Simulation summary

Compound, Space group, Case, Theory, Remark, Result
monoclinic Ru5Rh, #12, -, DFT-r2SCAN, -, density of states within about 0.4 eV of the Fermi level 0.831 states/eV per atom
hexagonal Mg5Zn3, #193, "Zn-site Sn (SnZn), substitution level 1/12", DFT-HSE06, -, density of states within about 0.4 eV of the Fermi level 0.326 states/eV per atom
Fr2WF6, Fm-3m, "neutral Fr vacancy, 36-atom cell", DFT-r2SCAN, "doubtful: the average over energy may be far from the value at the Fermi level itself, and can even change the other way", density of states within about 0.4 eV of the Fermi level 0.961 states/eV per atom
trigonal YSb4Te7, #164, "Sb-site Pb (PbSb) (3-fold site), substitution level 1/12", DFT (LDA), -, density of states within about 0.4 eV of the Fermi level 0.342 states/eV per atom
cubic NpPd3, #221, "Pd-site Zn (ZnPd), substitution level 1/24", DFT (LDA), -, density of states within about 0.4 eV of the Fermi level 2.057 states/eV per atom; net spin moment of the cell 0.000 μB; largest spin moment on one atom 3.250 μB
monoclinic Ag3Cu2InSn2, #6, -, HISS, doubtful: it relaxed to a cell whose proportions differ from the given one's by over 8%, density of states within about 0.4 eV of the Fermi level 0.231 states/eV per atom
tetragonal Mg2Pd8Zn, #123, "Pd-site Cd (CdPd) (site 1 of 3), substitution level 1/32", DFT-r2SCAN, -, density of states within about 0.4 eV of the Fermi level 0.612 states/eV per atom
orthorhombic Fe3Co2Ni7, #38, "neutral C at an interstitial site (C_i), 24-site supercell", HSE03, -, density of states within about 0.4 eV of the Fermi level 0.263 states/eV per atom; spin polarisation near the Fermi level -21.09 %; net spin moment of the cell 35.89 μB; largest spin moment on one atom 3.424 μB
HfGa2-type TiAl2, -, "Ti-site Bi (BiTi), substitution level 1/8", DFT-r2SCAN, -, density of states within about 0.4 eV of the Fermi level 0.491 states/eV per atom
RuIrCu2Al8, P422, "Ag substituting for Cu (next to 8 Al and 2 Ru), 1 in 8", r²SCAN+rVV10, -, density of states within about 0.4 eV of the Fermi level 0.408 states/eV per atom
trigonal SnPtSe4, #164, -, rev-vdW-DF2, -, density of states within about 0.4 eV of the Fermi level 0.218 states/eV per atom
trigonal Ga3N2As, #156, "neutral As vacancy (VAs) (site 1 of 2), 36-site supercell", DFT-PBEsol, -, density of states within about 0.4 eV of the Fermi level 0.095 states/eV per atom
tetragonal MoIrCo2, #123, "Ir-site Ag (AgIr), substitution level 1/8", DFT-r2SCAN, -, density of states within about 0.4 eV of the Fermi level 0.828 states/eV per atom; spin polarisation near the Fermi level 12.07 %; net spin moment of the cell 14.06 μB; largest spin moment on one atom 1.286 μB
tetragonal YZr2Ga9, #123, "Zr-site Nb (NbZr), substitution level 1/4", r²SCAN+D3(BJ), -, density of states within about 0.4 eV of the Fermi level 0.378 states/eV per atom
monoclinic Ca3Mg3Pd5AuGa6, #12, close dopant pair, r²SCAN+SOC, -, density of states within about 0.4 eV of the Fermi level 0.381 states/eV per atom
rhombohedral In3AlP4, #166, "neutral Al interstitial (Al_i), 32-site supercell", DFT-PBEsol, -, density of states within about 0.4 eV of the Fermi level 0.327 states/eV per atom